Computed values

WSeTe in R3m / SevenNet-0+D3(BJ) (machine-learned potential) / formation enthalpy -0.38 eV per atom
RbOs2O6 in Fd-3m, #227 / DFT (PBEsol) / formation enthalpy -1.26 eV per atom
SnSi3O8 in C2/m / DFT (PBE) / formation enthalpy -2.26 eV per atom
Tb5Eu3Pt2In2 in F-43m, #216 / PBE+U / formation enthalpy -0.62 eV per atom
Sn3Si2C3 in P3m1, #156 / rev-vdW-DF2 / formation enthalpy 0.35 eV per atom
HfTaNb2N4 in P3m1, #156 / LAK (remark: doubtful: it includes the strain energy of another functional's geometry) / formation enthalpy -1.29 eV per atom
TaMo2ReS8 in P-6m2 / PET-OMat-S (machine-learned potential) (remark: doubtful: it includes the strain energy of another functional's geometry) / formation enthalpy -0.75 eV per atom
Ga6AlP7 in R3m, #160 / PET-MAD-S 1.6 (machine-learned potential) / formation enthalpy -0.55 eV per atom
NbBiBr in P3m1 / DFT (LDA) (remark: doubtful: it includes the strain energy of another functional's geometry) / formation enthalpy -0.43 eV per atom
ordered Cs0.5Na0.5PbBr3 in P4/mmm, #123 / PBE+D3 (remark: doubtful: it includes the strain energy of another functional's geometry) / formation enthalpy -1.36 eV per atom
CuAu-ordered CuInSe2 / PET-OMAD-S (machine-learned potential) / formation enthalpy -0.40 eV per atom; vs lab value: CuInSe2 (I-42d): formation enthalpy = -200 kJ/mol
WTi3Si4 in Pm / DFT (r2SCAN) / formation enthalpy -0.59 eV per atom